DFT results

According to revPBE, NbWMo [P3m1] has a D(E) averaged from about 0.2 eV below to about 0.2 eV above E_F of 0.491 states/eV per atom and an average Fermi velocity of 7.673 10⁵ m/s.
At the LDA level, the (100) surface of W2Mo3 [C2/m] (6.5 Å film) shows a D(E) averaged from about 0.2 eV below to about 0.2 eV above E_F of 1.097 states/eV per atom.
According to PBE, costibite cobalt sulfoantimonide (100) [Pmn2₁] (d_slab = 7.2 Å) has a D(E) averaged from about 0.2 eV below to about 0.2 eV above E_F of 0.801 states/eV per atom.
At the PBE level, bcc elemental tantalum (001) (d_slab = 10.0 Å) shows a D(E) averaged from about 0.2 eV below to about 0.2 eV above E_F of 0.863 states/eV per atom.